1. reaction Si3H8* + I* → SiH3SiH2SiH2* + HI* on Si-terminated Mo3Si(110) precovered with 5.9 I per nm², 1.35 nm² cell: RPBE//rev-vdW-DF2 (remark: the layer rearranges into a higher form than its reference, and a lower one may exist) reverse activation barrier from the separately adsorbed products 2.03 eV
2. SiH3Cl* → SiH3* + Cl* on the Si-terminated tetragonal MoSi2(112) surface with 1.8 C6H6/nm² preadsorbed, 1.65 nm² cell: r²SCAN+rVV10//rev-vdW-DF2 (remark: the same calculation in rev-vdW-DF2 missed its lab check on clean surfaces' barriers; an adsorbed state may be short-lived) reverse activation barrier from the separately adsorbed products 1.61 eV
3. AlCl* → Al* + Cl* on Al/Rh-terminated RhAl(110) with 8.9 O/nm² preadsorbed, 1.01 nm² cell: RPBE//rev-vdW-DF2 (remark: the surface itself rearranges; the saddle has no imaginary mode on a rigid slab; the layer rearranges into a higher form than its reference, and a lower one may exist; may include a further rebuilding of the surface) reverse activation barrier from the separately adsorbed products 1.14 eV
4. surface reaction O2(ad) → 2 O(ad) on Rh(111) with coadsorbed CO (9.9 nm⁻²), 1.01 nm² cell: RPBE//rev-vdW-DF2 reverse activation barrier from the separately adsorbed products 2.45 eV, change in transition-state energy from the clean surface, with both energies relative to the gas 1.13 eV
5. the reaction CO2* → CO* + O* on Ir(211) precovered with 9.1 CO per nm², 1.09 nm² cell: RPBE//rev-vdW-DF2 reverse activation barrier from the separately adsorbed products 0.65 eV, ETS − E(gas-phase reactant) 2.18 eV
6. HCOOH* → HCO* + OH* on C2H5-precovered Ru(10-15) (5.9 C2H5/nm²), 1.35 nm² cell: r²SCAN+rVV10//rev-vdW-DF2 (remark: the same calculation in rev-vdW-DF2 missed its lab check on clean surfaces' barriers; the layer rearranges into a higher form than its reference, and a lower one may exist; the layer rearranges into a lower form than its reference; the layer has a lower arrangement that the search missed; the barrier may be too high, as the path starts above the reactants' lowest state; the search may have missed a lower arrangement of the layer) reverse activation barrier from the separately adsorbed products 1.50 eV
7. the reaction SiH4* + Cl* → SiH3* + HCl* on Si-terminated CoSi2(111) precovered with 9.9 Cl per nm², 1.12 nm² cell: RPBE//rev-vdW-DF2 (remark: the surface itself rearranges; the layer rearranges into a lower form than its reference; an adsorbed state may be short-lived; the layer has a lower arrangement that the search missed; the barrier may be too high, as the path starts above the reactants' lowest state; the layer rearranges into a higher form than its reference, and a lower one may exist; may include a further rebuilding of the surface) reverse activation barrier from the separately adsorbed products 2.43 eV
8. Si3H8* + Cl* → SiH3SiH2SiH2* + HCl* over the Ni/Si-terminated (111) face of NiSi at an initial Cl coverage of 6.9 nm⁻², 1.16 nm² cell: r²SCAN+rVV10//rev-vdW-DF2 (remark: the same calculation in rev-vdW-DF2 missed its lab check on clean surfaces' barriers; the surface itself rearranges) reverse activation barrier from the separately adsorbed products 0.76 eV
9. reaction Si2H6* + F* → SiH3SiH2* + HF* on Si-terminated IrSi(011) (axes b < a < c) precovered with 5.1 F per nm², 1.57 nm² cell: optB88-vdW//rev-vdW-DF2 (remark: the same calculation in rev-vdW-DF2 missed its lab check on clean surfaces' barriers; a bond is so stretched that an adsorbate may be little more than its pieces; the barrier may be too high, as the path starts above the reactants' lowest state; the saddle has no imaginary mode on a rigid slab; DFT didn't follow the whole path) reverse activation barrier from the separately adsorbed products 1.84 eV